a (1 0 0)-oriented SrRuAgP surface (space group P4/nmm) (6.0 Å thick film) was studied in r2SCAN, where its workfunction equals 3.71 eV.
a (11-20)-oriented HfNbInC surface (space group P-3m1) (4.8 Å thick film) was studied in PBEsol, where its workfunction equals 3.88 eV.
a (1 0 1)-oriented Ta<sub>3</sub>WRu<sub>2</sub> surface (space group P4/mmm) (12.0 Å thick film) was studied in HSE06, where its workfunction equals 4.32 eV.
Within r2SCAN, a (1 0 0)-oriented Ga<sub>5</sub>Al<sub>7</sub> surface (space group C2/m) (19.7 Å thick film) is found to have a workfunction of 4.25 eV.
Within HSE06, a (1 1 0)-oriented Y<sub>4</sub>AgZn surface (space group P4/mmm) (12.5 Å thick film) is found to have a workfunction of 3.00 eV.
Within r2SCAN, a (0 1 0)-oriented La<sub>3</sub>NiSi<sub>3</sub> surface (space group Imm2) (6.5 Å thick film) is found to have a workfunction of 3.62 eV.
Within r2SCAN, a (1 0 1)-oriented PtNi<sub>8</sub> surface (space group I4/mmm) (12.8 Å thick film) is found to have a workfunction of 4.58 eV.
a (0 1 0)-oriented lithium tantalate surface (space group Cmcm) (15.1 Å thick film) was studied in SCAN, where its workfunction equals 5.55 eV.
The (110) surface of AuCuSi (space group F-43m) (8.1 Å film) was studied in r2SCAN+rVV10+SOC, where its workfunction equals 4.73 eV.
Within r2SCAN, a (10-10) film of Mn3Cu4Ge2 (about 12 Å thick (on the ordered crystal's own axes), with Au for the outermost Cu) is found to have a workfunction of 4.51 eV.
Within WC, a (1 0 0)-oriented Au<sub>2</sub>Ag surface (space group Cmcm) (10.2 Å thick film) is found to have a workfunction of 4.84 eV.
a (0 0 1)-oriented Cu<sub>2</sub>Al surface (space group I4<sub>1</sub>/amd) (22.2 Å thick film) was studied in r2SCAN+D3(BJ)-ATM, where its workfunction equals 4.45 eV.
The (11-20) surface of KCrSeTe (space group R3m) (3.9 Å film) was studied in PBEsol, where its workfunction equals 3.72 eV.
a (11-20)-oriented SrIrCuZn surface (space group R3m) (8.6 Å thick film) was studied in r2SCAN+SOC, where its workfunction equals 3.53 eV.
Within r2SCAN, a (0 0 1)-oriented MnCoPt<sub>2</sub>Ni<sub>2</sub> surface (space group P2/m) (6.3 Å thick film) is found to have a workfunction of 4.90 eV.
Within mBEEF, a (11-20)-oriented Ge<sub>5</sub>Si<sub>4</sub>C surface (space group R3m) (5.7 Å thick film) is found to have a workfunction of 4.82 eV.
a (1 1 0)-oriented Pt<sub>3</sub>Pd<sub>2</sub> surface (space group I4/mmm) (5.8 Å thick film) was studied in N12, where its workfunction equals 5.13 eV.
The (10-10) surface of Hf6PtP2 (space group P-62m) (6.3 Å film) was studied in PBEsol, where its workfunction equals 4.03 eV.
Within BEEF-vdW, a (1 1 1)-oriented Ti<sub>6</sub>Al<sub>2</sub>C surface (space group Fm-3m) (4.7 Å thick film) is found to have a workfunction of 4.35 eV.
Within MS-PBEl, a (100) thin film of Zr<sub>2</sub>AlSi<sub>2</sub> (~8 Å thick, indexed on the ordered crystal's axes, outermost Al replaced by Ga) is found to have a workfunction of 3.99 eV.
a (1 0 0)-oriented BaMg<sub>2</sub>AuZn surface (space group I4mm) (6.7 Å thick film) was studied in r2SCAN, where its workfunction equals 3.13 eV.
a (1 0 1)-oriented TaAl<sub>6</sub> surface (space group I4/mmm) (8.4 Å thick film) was studied in r2SCAN+SOC, where its workfunction equals 3.99 eV.
Within r2SCAN+rVV10, a (11-20)-oriented Co<sub>3</sub>Pd<sub>2</sub>Ni<sub>3</sub> surface (space group R3m) (3.8 Å thick film) is found to have a workfunction of 4.53 eV.
Within r2SCAN, a (1 0 0)-oriented PdNi<sub>4</sub> surface (space group I4/mmm) (8.9 Å thick film) is found to have a workfunction of 4.37 eV.
Within LDA, a sheet of TaPt2S3Se3 (space group Cm) (1 layer) (remark: doubtful) is found to have a workfunction of 4.89 eV.
a (0 1 0)-oriented PtSTe surface (space group P2<sub>1</sub>/m) (13.6 Å thick film) was studied in vdW-DF2, where its workfunction equals 4.97 eV.
Within LDA, a (10-10)-oriented Ni<sub>2</sub>Cu<sub>3</sub>Al<sub>3</sub> surface (space group P-62m) (16.8 Å thick film) is found to have a workfunction of 4.84 eV.
Within OFR2, a (0 0 1)-oriented Zr<sub>2</sub>RhAu<sub>6</sub> surface (space group C2/m) (18.7 Å thick film) is found to have a workfunction of 4.62 eV.
Within PBEsol, the (100) surface of LaIrPtSi2 (space group P4/nmm) (4.2 Å film) is found to have a workfunction of 4.08 eV.
Within HISS+SOC, the (101) surface of Ba3CaMg2 (space group P4/mmm) (8.2 Å film) is found to have a workfunction of 2.55 eV.
a (1 0 0)-oriented SrCuGaN surface (space group P4/nmm) (11.2 Å thick film) was studied in PBEsol, where its workfunction equals 2.81 eV.
a (0 1 0)-oriented Nb<sub>2</sub>NiAs surface (space group P2<sub>1</sub>/m) (7.2 Å thick film) was studied in BEEF-vdW, where its workfunction equals 4.13 eV.